According to DFT (r2SCAN), a bcc Mo bicrystal with H at its Σ3 (110) twist boundary (solute coverage of one atom per 0.84 nm²) (remark: only its sign was checked against measurements) has a Rice-Wang change in the work of separation per solute atom (negative if embrittling) (solute at its most stable site on either fracture surface) of -0.83 eV and a change in the work of separation per area (solute at its most stable site on either fracture surface) of -0.16 J/m².
At the rev-vdW-DF2 level, interstitial N at the coincidence interface of Al-terminated θ-CuAl2(001) with two sheets of graphene (one solute atom per 1.08 nm², matched at 3:20 surface cells, rotated by 15°, graphene strained by 3.5% and -0.4%) (remark: the same calculation in r2SCAN missed its lab check; an idealized interface, with no sites tried inside the graphene) shows a Rice-Wang change in the work of separation per solute atom (negative if embrittling) (solute on the CuAl2 fracture surface) of -0.12 eV.
At the DFT (PBEsol) level, H solute at the Σ9 (111)/(-1-15)[1-10] asymmetric tilt GB in fcc Cu (solute coverage of one atom per 1.00 nm²) (remark: only its sign in r2SCAN was checked against measurements) shows a Rice-Wang change in the work of separation per solute atom (negative if embrittling) (solute left where the cleavage finds it) of -0.58 eV.
At the DFT (r2SCAN) level, N segregant at the Ta-terminated Mo(110)/WC-type TaN(0001) coincidence interface (1 solute per 1.05 nm², 15:14 surface unit cell match, twist angle 0.4°, TaN strain 1.4% and -0.7%) (remark: this method missed its lab check; an idealized interface, with no sites tried inside the TaN; the host has moments that may be an artifact) shows a Rice-Wang change in the work of separation per solute atom (negative if embrittling) (solute on the TaN fracture surface) of -1.10 eV and a change in the work of separation per area (solute on the TaN fracture surface) of -0.17 J/m².
According to DFT (PBEsol), O at an interstitial site of the Σ5 (310)[001] symmetrical tilt boundary in CsCl-structured RhAl (solute coverage of one atom per 0.84 nm²) (remark: not checked against measurements) has a Rice-Wang change in the work of separation per solute atom (negative if embrittling) (solute at its most stable site on either fracture surface) of -0.95 eV.
At the RPBE level, Ta at the (10-11)[1-210] symmetric tilt grain boundary of hcp Ru (solute coverage of one atom per 0.66 nm²) (remark: only its sign in r2SCAN was checked against measurements) shows a Rice-Wang change in the work of separation per solute atom (negative if embrittling) (solute left where the cleavage finds it) of 0.37 eV.
At the DFT (PBEsol) level, Co segregant at the Ta-terminated Rh(111)/WC-type TaN(0001) coincidence interface (1 solute per 1.00 nm², 16:13 surface unit cell match, twist angle 13.9°, TaN strain 1.5% and 1.5%) (remark: the same calculation in r2SCAN missed its lab check; an idealized interface, with no sites tried inside the TaN; the conductor would break within itself first) shows a Rice-Wang change in the work of separation per solute atom (negative if embrittling) (solute on the Rh fracture surface) of -0.09 eV.
According to DFT (r2SCAN), sigma-5 (310)[001] symmetric tilt grain boundary in fcc Al with Cu impurity (solute coverage of one atom per 1.01 nm²) (remark: only its sign was checked against measurements) has a Rice-Wang change in the work of separation per solute atom (negative if embrittling) (solute at its most stable site on either fracture surface) of 0.30 eV and a change in the work of separation per area (solute at its most stable site on either fracture surface) of 0.05 J/m².
At the DFT (r2SCAN) level, the Mo(110)/BCC Ta(110) coincidence interface doped with Ti (1 solute per 0.63 nm², 9:8 surface unit cell match, twist angle 19.5°, Ta strain 1.1% and 1.1%) (remark: this method missed its lab check; an idealized interface, with no sites tried inside the Ta; an atom of the conductor has entered the other material) shows a Rice-Wang change in the work of separation per solute atom (negative if embrittling) (solute on the Ta fracture surface) of 1.15 eV and a change in the work of separation per area (solute on the Ta fracture surface) of 0.29 J/m².
At the RPBE level, Au at the Cu(111)/TiN(111) coincidence interface with N-terminated TiN (1 solute per 0.66 nm², 4:3 surface unit cell match, twist angle 30°, TiN strain -2.4% and -2.4%) (remark: the same calculation in r2SCAN missed its lab check; an idealized interface, with no sites tried inside the TiN) shows a Rice-Wang change in the work of separation per solute atom (negative if embrittling) (solute on the Cu fracture surface) of -0.47 eV.
According to DFT (PBEsol), Al substituting for Co at the coincidence interface of Si-terminated CoSi2(111) with Ru(0001) (1 solute per 0.86 nm², 7:13 surface unit cell match, twist angle 5.2°, Ru strain 2% and 2%) (remark: the same calculation in r2SCAN missed its lab check; an idealized interface, with no sites tried inside the Ru; the conductor would break within itself first) has a Rice-Wang change in the work of separation per solute atom (negative if embrittling) (solute on the CoSi2 fracture surface) of 0.21 eV.
At the DFT (r2SCAN) level, interstitial F at the metastable form of the coincidence interface of Al-terminated θ-CuAl2(001) with Ta-terminated WC-type TaN(0001) (1 solute per 1.08 nm², 3:15 surface unit cell match, twist angle 15°, TaN strain 0.1% and -3.7%) (remark: this method missed its lab check; an idealized interface, with no sites tried inside the TaN; the clean interface may be only metastable; the host has moments that may be an artifact; the conductor would break within itself first; the fracture surfaces are metastable) shows a Rice-Wang change in the work of separation per solute atom (negative if embrittling) (solute on the CuAl2 fracture surface) of -0.78 eV and a change in the work of separation per area (solute on the CuAl2 fracture surface) of -0.12 J/m².
At the DFT (PBEsol) level, N at the Σ9 (221)[1-10] symmetric tilt grain boundary in fcc Ir (one solute atom per 0.89 nm²) (remark: only its sign in r2SCAN was checked against measurements) shows a Rice-Wang change in the work of separation per solute atom (negative if embrittling) (solute left where the cleavage finds it) of -1.95 eV.
According to DFT (r2SCAN), interstitial O at the (113) twin boundary in C54 TiSi₂ (1 solute atom per 0.72 nm², axes chosen with a < b < c) (remark: not checked against measurements; the fracture surfaces are metastable) has a Rice-Wang change in the work of separation per solute atom (negative if embrittling) (solute left where the cleavage finds it) of -1.21 eV, a change in the work of separation per area (solute left where the cleavage finds it) of -0.27 J/m² and a free-surface segregation energy from an interstitial site in bulk TiSi2 (negative if bound) (solute left where the cleavage finds it) of -3.31 eV.
At the DFT (PBEsol) level, O-segregated Mo(110)/Ti(0001) coincidence interface (1 solute per 1.05 nm², 15:14 surface unit cell match, twist angle 0.4°, Ti strain 1.4% and -0.6%) (remark: the same calculation in r2SCAN missed its lab check; an idealized interface, with no sites tried inside the Ti; the partner has distorted; a lower, rearranged form isn't counted) shows a Rice-Wang change in the work of separation per solute atom (negative if embrittling) (solute on the Ti fracture surface) of -1.20 eV.
According to RPBE, N at the coincidence interface of Ru(0001) with N-terminated TiN(111) (1 solute per 1.01 nm², 16:13 surface unit cell match, twist angle 13.9°, TiN strain 0.3% and 0.3%) (remark: the same calculation in r2SCAN missed its lab check; an idealized interface, with no sites tried inside the TiN) has a Rice-Wang change in the work of separation per solute atom (negative if embrittling) (solute on the Ru fracture surface) of -2.29 eV.
At the RPBE level, Cu at the Al(111)/TiN(111) coincidence interface with Ti-terminated TiN (1 solute per 0.90 nm², 13:12 surface unit cell match, twist angle 16.1°, TiN strain -1.7% and -1.7%) (remark: the same calculation in r2SCAN missed its lab check; an idealized interface, with no sites tried inside the TiN; the fracture surfaces are metastable; a lower, rearranged form isn't counted; the conductor would break within itself first) shows a Rice-Wang change in the work of separation per solute atom (negative if embrittling) (solute on the Al fracture surface) of 0.08 eV.
At the DFT (r2SCAN) level, C at the Cu(111)/bcc Ta(110) coincidence interface (1 solute per 0.78 nm², 14:10 surface unit cell match, twist angle 10.2°, Ta strain 3.1% and -2.7%) (remark: this method missed its lab check; an idealized interface, with no sites tried inside the Ta; the conductor would break within itself first) shows a Rice-Wang change in the work of separation per solute atom (negative if embrittling) (solute on the Cu fracture surface) of 3.07 eV and a change in the work of separation per area (solute on the Cu fracture surface) of 0.63 J/m².
At the RPBE level, S substituting for Si at the coincidence interface of tetragonal MoSi2(110) with bcc Ta(110) (1 solute per 1.06 nm², 3:7 surface unit cell match, twist angle 24.7°, Ta strain 1.4% and -3.1%) (remark: the same calculation in r2SCAN missed its lab check; an idealized interface, with no sites tried inside the Ta; the conductor would break within itself first) shows a Rice-Wang change in the work of separation per solute atom (negative if embrittling) (solute on the Ta fracture surface) of -2.98 eV.
At the RPBE level, B in an interstitial site at the commensurate B20 CoSi(001)/TiN(111) interface with Ti termination on the TiN side (1 solute per 1.15 nm², 6:15 surface unit cell match, twist angle 0°, TiN strain 1.5% and -2.4%) (remark: the same calculation in r2SCAN missed its lab check; an idealized interface, with no sites tried inside the TiN; the interface was relaxed in a higher electronic state; the conductor would break within itself first) shows a Rice-Wang change in the work of separation per solute atom (negative if embrittling) (solute on the TiN fracture surface) of 0.68 eV.
At the RPBE level, a Cl_Ni substitutional defect at the Σ7 (321)[-111] symmetric tilt GB in NiAl (CsCl type) (solute coverage of one atom per 0.92 nm²) (remark: not checked against measurements) shows a Rice-Wang change in the work of separation per solute atom (negative if embrittling) (solute at its most stable site on either fracture surface) of -3.89 eV.
At the DFT (PBEsol) level, an interstitial O at the Σ5 symmetric tilt grain boundary (310)[001] in Al₃Sc with the L12 (Cu3Au) structure (solute coverage of one atom per 1.06 nm²) (remark: not checked against measurements) shows a Rice-Wang change in the work of separation per solute atom (negative if embrittling) (solute left where the cleavage finds it) of -0.65 eV.
According to DFT (PBEsol), interstitial H at the coincidence interface of NiAl(110) with Ta-terminated WC-type TaN(0001) (one solute atom per 1.51 nm², matched at 13:20 surface cells, rotated by 16.1°, TaN strained by 1.5% and -0.6%) (remark: the same calculation in r2SCAN missed its lab check; an idealized interface, with no sites tried inside the TaN; the conductor would break within itself first) has a Rice-Wang change in the work of separation per solute atom (negative if embrittling) (solute on the NiAl fracture surface) of -0.27 eV.
At the DFT (r2SCAN) level, C substituting for Si at the Σ9 (221)[1-10] symmetric tilt grain boundary in fluorite CoSi2 (one solute atom per 1.27 nm²) (remark: not checked against measurements) shows a Rice-Wang change in the work of separation per solute atom (negative if embrittling) (solute left where the cleavage finds it) of 0.18 eV, a change in the work of separation per area (solute left where the cleavage finds it) of 0.02 J/m² and a free-surface segregation energy from a substitutional site in bulk CoSi2 (negative if bound) (solute left where the cleavage finds it) of -1.06 eV.